Task: estimate the transition-state theory on optB88-vdW//r2SCAN+rVV10 (no better than guessing on published processes) result for the initial uptake of bis(ethylcyclopentadienyl)ruthenium with no inhibitor on bare tetragonal W2N(001), of the β-Mo2N type versus methylated amorphous SiO2 (a model of SiOCH), with 2.8 Si-CH3 and 1.4 OH per nm² (precursor at 10 Pa) (remark: r2SCAN+rVV10 missed its lab check on sticking probabilities; first steps on ideal surfaces, not a film's selectivity; one patch of a glass that a learned potential made; the limits are for a further step that takes 1 s or no time; the slab has a lower form; the slab may have a lower form; this approach missed its lab check on selectivity; uptake on SiOCH may be too high; uptake on W2N(001) may be too high).
Answer: lower limit of log10 of the uptake rate on W2N(001) over that on SiOCH (150 °C) 14.4 and upper limit of log10 of the uptake rate on W2N(001) over that on SiOCH (150 °C) 18.1